{"compound": "SiO2", "space_group": "P3221", "system": "at 9 GPa", "method": "PBE", "enthalpy with the P3121 phase taken as zero [meV per atom]": 0.000}